Computed values

According to r2SCAN+rVV10, a freestanding (011)-oriented HfO2 thin film 8 cation layers thick, cut from the ferroelectric orthorhombic Pca2_1 phase (polar axis along c, 1 O per surface replaced by 2 Cl each, per 37 Å² cell) (remark: the same calculation in HSE06 missed its lab check; it may have no barrier to the lower form; only metastable; the k-mesh can miss a band edge) has an ionisation energy (from the bulk band edge, polarization's positive face) of 8.05 eV and an ionisation energy (from the bulk band edge, polarization's negative face) of 9.44 eV.